DFT results

| compound | symmetry | functional | remark | result | measured |
|---|---|---|---|---|---|
| Ba4Bi3KO | I4/mcm, No. 140 | r²SCAN+rVV10 | - | highest phonon frequency 322 cm-1; highest longitudinal phonon frequency at gamma 320 cm-1; mean phonon frequency 100 cm-1; Debye temperature of the mean phonon frequency 192 K; widest phonon gap 123 cm-1; zero point energy 18.7 meV/atom | - |
| Cl6Cs2HgPd | I4/mmm, No. 139 | r²SCAN+rVV10 | - | highest phonon frequency 340 cm-1; highest longitudinal phonon frequency at gamma 340 cm-1; mean phonon frequency 125 cm-1; Debye temperature of the mean phonon frequency 240 K; widest phonon gap 86 cm-1; zero point energy 23.3 meV/atom | - |
| CoGe2Y | Cmcm, No. 63 | r2SCAN meta-GGA | - | highest phonon frequency 322 cm-1; mean phonon frequency 169 cm-1; Debye temperature of the mean phonon frequency 325 K; widest phonon gap 15 cm-1; zero point energy 31.5 meV/atom; isochoric specific heat at 298 K 0.319 J/(g K) | - |
| CaCuF5 | C2/c | r2SCAN meta-GGA | - | highest phonon frequency 647 cm-1; highest longitudinal phonon frequency at gamma 647 cm-1; mean phonon frequency 278 cm-1; Debye temperature of the mean phonon frequency 533 K; widest phonon gap 30 cm-1; zero point energy 51.7 meV/atom | - |
| O6SrTeTi | P312, No. 149 | r2SCAN meta-GGA | - | highest phonon frequency 736 cm-1; highest longitudinal phonon frequency at gamma 736 cm-1; mean phonon frequency 380 cm-1; Debye temperature of the mean phonon frequency 729 K; widest phonon gap 41 cm-1; zero point energy 70.6 meV/atom | - |
| Ga2InSb3 | Cc, No. 9 | r²SCAN+rVV10 | - | highest phonon frequency 226 cm-1; highest longitudinal phonon frequency at gamma 226 cm-1; mean phonon frequency 137 cm-1; Debye temperature of the mean phonon frequency 263 K; widest phonon gap 7 cm-1; zero point energy 25.5 meV/atom | - |
| AlB2-type B2Nb | - | r2SCAN meta-GGA | - | highest phonon frequency 813 cm-1; mean phonon frequency 473 cm-1; Debye temperature of the mean phonon frequency 907 K; widest phonon gap 183 cm-1; zero point energy 87.9 meV/atom; isochoric specific heat at 298 K 0.425 J/(g K) | Debye temperature 606 K (calorimetric, low-temperature heat capacity) |
| AlO5TiY | Pbam, No. 55 | r2SCAN meta-GGA | - | highest phonon frequency 909 cm-1; mean phonon frequency 413 cm-1; Debye temperature of the mean phonon frequency 793 K; widest phonon gap 0 cm-1; zero point energy 76.8 meV/atom; isochoric specific heat at 298 K 0.585 J/(g K) | - |
| Ba6SSe2Te3 | C2/m, No. 12 | r²SCAN+rVV10 | - | highest phonon frequency 192 cm-1; highest longitudinal phonon frequency at gamma 192 cm-1; mean phonon frequency 94 cm-1; Debye temperature of the mean phonon frequency 181 K; widest phonon gap 0 cm-1; zero point energy 17.6 meV/atom | - |
| calcite-type NNaO3 | - | r2SCAN meta-GGA | - | highest phonon frequency 1487 cm-1; highest longitudinal phonon frequency at gamma 1487 cm-1; mean phonon frequency 509 cm-1; Debye temperature of the mean phonon frequency 977 K; widest phonon gap 450 cm-1; zero point energy 94.7 meV/atom | - |
| MgTe3Zn2 | Cc, No. 9 | r²SCAN+rVV10 | - | highest phonon frequency 276 cm-1; highest longitudinal phonon frequency at gamma 276 cm-1; mean phonon frequency 139 cm-1; Debye temperature of the mean phonon frequency 266 K; widest phonon gap 56 cm-1; zero point energy 25.8 meV/atom | - |
| Ba4GeP | P4/mmm, No. 123 | r2SCAN meta-GGA | - | highest phonon frequency 183 cm-1; mean phonon frequency 88 cm-1; Debye temperature of the mean phonon frequency 169 K; widest phonon gap 29 cm-1; zero point energy 16.3 meV/atom; isochoric specific heat at 298 K 0.225 J/(g K) | - |
| CrVO4-type InPO4 | Cmcm | r2SCAN meta-GGA | - | highest phonon frequency 1202 cm-1; highest longitudinal phonon frequency at gamma 1202 cm-1; mean phonon frequency 482 cm-1; Debye temperature of the mean phonon frequency 924 K; widest phonon gap 223 cm-1; zero point energy 89.6 meV/atom | - |
| LiHC2O2 | P-1, No. 2 | r2SCAN meta-GGA | - | highest phonon frequency 3177 cm-1; mean phonon frequency 805 cm-1; Debye temperature of the mean phonon frequency 1544 K; widest phonon gap 1457 cm-1; zero point energy 149.7 meV/atom; isochoric specific heat at 298 K 1.20 J/(g K) | - |
| Ba2MoN5Ta | Cmc21, No. 36 | r2SCAN meta-GGA | - | highest phonon frequency 947 cm-1; highest longitudinal phonon frequency at gamma 947 cm-1; mean phonon frequency 337 cm-1; Debye temperature of the mean phonon frequency 647 K; widest phonon gap 50 cm-1; zero point energy 62.7 meV/atom | - |
| CuIn3P2S2 | P-4m2, No. 115 | r2SCAN meta-GGA | may be too low, without LO-TO splitting | highest phonon frequency 351 cm-1 | - |
| CrPSe4 | C2/m, No. 12 | r²SCAN+rVV10 | - | highest phonon frequency 467 cm-1; highest longitudinal phonon frequency at gamma 467 cm-1; mean phonon frequency 195 cm-1; Debye temperature of the mean phonon frequency 375 K; widest phonon gap 103 cm-1; zero point energy 36.4 meV/atom | - |
| Tb2SnS5 | Pbam | r2SCAN meta-GGA | - | highest phonon frequency 349 cm-1; highest longitudinal phonon frequency at gamma 349 cm-1; mean phonon frequency 194 cm-1; Debye temperature of the mean phonon frequency 373 K; widest phonon gap 0 cm-1; zero point energy 36.1 meV/atom | - |
| Cu2InGaO4 | P-3m1 | r2SCAN meta-GGA | - | highest phonon frequency 742 cm-1; mean phonon frequency 323 cm-1; Debye temperature of the mean phonon frequency 620 K; widest phonon gap 83 cm-1; zero point energy 60.2 meV/atom; isochoric specific heat at 298 K 0.420 J/(g K) | - |
| Ba2CaBi2 | Cmc21 | r²SCAN+rVV10 | - | highest phonon frequency 203 cm-1; highest longitudinal phonon frequency at gamma 203 cm-1; mean phonon frequency 87 cm-1; Debye temperature of the mean phonon frequency 168 K; widest phonon gap 38 cm-1; zero point energy 16.2 meV/atom | - |
| O13Re2S2 | Pba2, No. 32 | r²SCAN+rVV10 | - | highest phonon frequency 1406 cm-1; highest longitudinal phonon frequency at gamma 1406 cm-1; mean phonon frequency 497 cm-1; Debye temperature of the mean phonon frequency 954 K; widest phonon gap 205 cm-1; zero point energy 92.5 meV/atom | - |
| AsBCrO | Pmc21, No. 26 | r2SCAN meta-GGA | has imaginary modes; may be too low, without LO-TO splitting | highest phonon frequency 847 cm-1 | - |
| C4H12N2NiO6S2 | P21/c, No. 14 | r²SCAN+rVV10 | - | highest phonon frequency 3498 cm-1; highest longitudinal phonon frequency at gamma 3498 cm-1; mean phonon frequency 1108 cm-1; Debye temperature of the mean phonon frequency 2126 K; widest phonon gap 1388 cm-1; zero point energy 206.1 meV/atom | - |
| orthorhombic CaCl2 | Pnnm, No. 58 | r²SCAN+rVV10 | - | highest phonon frequency 325 cm-1; highest longitudinal phonon frequency at gamma 325 cm-1; mean phonon frequency 160 cm-1; Debye temperature of the mean phonon frequency 308 K; widest phonon gap 0 cm-1; zero point energy 29.8 meV/atom | - |
| O5PdSe2 | C2/c, No. 15 | r²SCAN+rVV10 | - | highest phonon frequency 842 cm-1; highest longitudinal phonon frequency at gamma 841 cm-1; mean phonon frequency 365 cm-1; Debye temperature of the mean phonon frequency 700 K; widest phonon gap 98 cm-1; zero point energy 67.9 meV/atom | - |
| SrIn2O4 | Fd-3m | r2SCAN meta-GGA | - | highest phonon frequency 599 cm-1; mean phonon frequency 295 cm-1; Debye temperature of the mean phonon frequency 567 K; widest phonon gap 11 cm-1; zero point energy 54.9 meV/atom; isochoric specific heat at 298 K 0.378 J/(g K) | - |
| L21 Cu2InLa | - | r2SCAN meta-GGA | - | highest phonon frequency 154 cm-1; mean phonon frequency 96 cm-1; Debye temperature of the mean phonon frequency 185 K; widest phonon gap 27 cm-1; zero point energy 17.9 meV/atom; isochoric specific heat at 298 K 0.257 J/(g K) | - |
| rock-salt HK | - | r2SCAN meta-GGA | - | highest phonon frequency 798 cm-1; highest longitudinal phonon frequency at gamma 798 cm-1; mean phonon frequency 352 cm-1; Debye temperature of the mean phonon frequency 676 K; widest phonon gap 330 cm-1; zero point energy 65.5 meV/atom | - |
| Br5Cs3Fe | I4/mcm, No. 140 | r²SCAN+U+rVV10 | - | highest phonon frequency 259 cm-1; highest longitudinal phonon frequency at gamma 258 cm-1; mean phonon frequency 83 cm-1; Debye temperature of the mean phonon frequency 159 K; widest phonon gap 71 cm-1; zero point energy 15.4 meV/atom | - |
| Ag2MnNiO4 | P2/m, No. 10 | r²SCAN+U | - | highest phonon frequency 667 cm-1; highest longitudinal phonon frequency at gamma 649 cm-1; mean phonon frequency 335 cm-1; Debye temperature of the mean phonon frequency 642 K; widest phonon gap 0 cm-1; zero point energy 62.2 meV/atom | - |
| α-MnNaO2 | C2/m, No. 12 | r²SCAN+U | - | highest phonon frequency 692 cm-1; highest longitudinal phonon frequency at gamma 692 cm-1; mean phonon frequency 337 cm-1; Debye temperature of the mean phonon frequency 646 K; widest phonon gap 0 cm-1; zero point energy 62.6 meV/atom | - |
| F6In2Sc | P-1, No. 2 | r2SCAN meta-GGA | has imaginary modes; may be too low, without LO-TO splitting | highest phonon frequency 589 cm-1 | - |